DFT results

r2SCAN on HSE06 geometries gives the O vacancy (V(O)) in rutile titanium dioxide (P4_2/mnm, No. 136) (charge +1, spin 1/2, about Cs symmetry, nucleus: Ti with 5 O at 1.75 to 1.98 Å, 2.84 Å from the atom with the most spin) (remark: hardly checked against measurements for such a metal; the defect's images may have set the spin's place; its structure isn't quite that of the measured centre; the orbital term is left out, and may be large; in a test radical the isotropic part was over 25% off the all-electron value) a dipolar hyperfine constant T for ⁴⁷Ti (A∥ = a_iso + 2T) of -1.02 MHz.
DD-PBE0 on HSE06 geometries predicts that the Ti-vacancy pair (Ti(Hf)–V(O)) in monoclinic hafnium oxide (charge -1, spin 1/2, on the O site with 3 Hf at a mean 2.08 Å, about C1 symmetry, nucleus: Ti with 6 O at 2.04 to 2.41 Å, part of the defect and with the most spin) (remark: transition-metal guests' couplings missed their lab check; the orbital term is left out, and may be large) has a dipolar hyperfine constant T for ⁴⁷Ti (A∥ = a_iso + 2T) of 15.1 MHz.
DD-PBE0 on HSE06 geometries predicts that interstitial Ti in 4H-SiC (P63mc) (4H polytype, charge +3, spin 1/2, about Cs symmetry, nucleus: Ti with 6 C at 1.96 to 2.42 Å and 6 Si at 2.23 to 2.54 Å, part of the defect and with the most spin) (remark: transition-metal guests' couplings missed their lab check; the orbital term is left out, and may be large) has a dipolar hyperfine constant T for ⁴⁷Ti (A∥ = a_iso + 2T) of 9.39 MHz.